When GeIr (space group No. 186) is calculated with PET-OMAD-S (machine-learned potential) (remark: without LO-TO splitting), the maximum zone-center phonon frequency (no LO-TO splitting) is 275 cm-1.